Computed values

Within r²SCAN, TaYbSr2O6 (P2_1/c, No. 14) is found to have an energy of formation of -3.38 eV/atom.
Co2KCsO5 (R-3m, No. 166) was studied in r²SCAN, where its energy of formation equals -1.33 eV/atom.
Within r²SCAN, Ga2Np (P4_332, No. 212) is found to have an energy of formation of -0.35 eV/atom.
SrUF6 (P42/m) was studied in r²SCAN+rVV10, where its energy of formation equals -4.14 eV/atom.